DFT results

* antipolar Pbca phase of HfO2, clamped to the polar phase's (011) plane at +1% biaxial strain, in its own lowest orientation: r²SCAN+rVV10 effective coordination number of Hf 6.9, mean bond length of Hf 2.143 Å, effective coordination number of O 3.5, mean bond length of O 2.141 Å
* polar orthorhombic (Pca21) Hf0.5Zr0.5O2, clamped to the polar phase's (001) plane at +1% biaxial strain, in its own lowest orientation, one quasi-random Hf16Zr16O64 cell: r²SCAN+rVV10 effective coordination number of Hf 6.7, mean bond length of Hf 2.137 Å, effective coordination number of Zr 6.7, mean bond length of Zr 2.150 Å, effective coordination number of O 3.4, mean bond length of O 2.142 Å